{"formula": "PbFI on GeH", "xc": "r2SCAN+rVV10", "adhesion energy [meV Å⁻²]": 8.13, "interfacial dipole step ΔV [eV]": -0.023}
{"formula": "PdS2/PtSeTe vdW heterojunction", "xc": "r2SCAN+rVV10", "adhesion energy [meV Å⁻²]": 17.73, "interfacial dipole step ΔV [eV]": 0.075}